First-principles data

Within PET-OMAD-S (machine-learned potential), a CN2Ta3(010) slab (Amm2) (13.8 Å thick film) is found to have a surface energy of 3.21 J/m2.